formula; case; functional; remark; initial-state O 1s BE shift (avg. over non-OH O within 4 Å of the defect vs. same atoms without it, avg. of 23 sites) [eV]; initial-state O 1s core-electron binding energy shift (ΔCEBE) from the same atoms in the defect-free host, averaged over non-hydroxyl O within 4 Å of the defect, minimum of 23 sites sampled [eV]; O 1s core-level shift ΔEB in the initial-state approximation, averaged over O within 4 Å of the defect excluding hydroxyl groups and referenced to those atoms without the defect (highest value among 23 sites) [eV]
a-In–Ga–Zn–O with cation ratio In:Ga:Zn = 1:1:2; interstitial H (charge +1); r2SCAN; "not checked against measurements; a learned potential made the glass; without the cell's charged background, about 0.2 eV higher per unit of positive charge; with the core hole its sign may differ; some sites include a lasting rearrangement of the glass"; 0.10; -0.09; 0.24